BH2OC(CH3)(CHC(CH3)(O))* → BHOC(CH3)(CHC(CH3)(O))* + H* on Rh(211) / rev-vdW-DF2 / transition-state B–H bond length for the bond being broken 1.68 angstrom / transition-state imaginary-mode wavenumber with immobile slab atoms, sign dropped 232 cm⁻¹ / Q_ads^TS (Bader, net) -0.35 e / ZPE correction to Ea,fwd -0.04 eV
BHCl2(ads) → BCl2(ads) + H(ads) on the Ru(0001) surface / rev-vdW-DF2 / transition-state B–H bond length for the bond being broken 2.01 angstrom / transition-state imaginary-mode wavenumber with immobile slab atoms, sign dropped 355 cm⁻¹ / Q_ads^TS (Bader, net) -0.41 e / ZPE correction to Ea,fwd -0.09 eV